| Crystal | Symmetry | Method | ρ_calc [g/cm³] | Signed distance to the hull of all other phases (positive above) [meV atom⁻¹] | Cohesive energy (E_coh) [eV per atom] |
|---|---|---|---|---|---|
| B₅SeS₄ | C2/m | r²SCAN | 2.80 | 8 | 4.95 |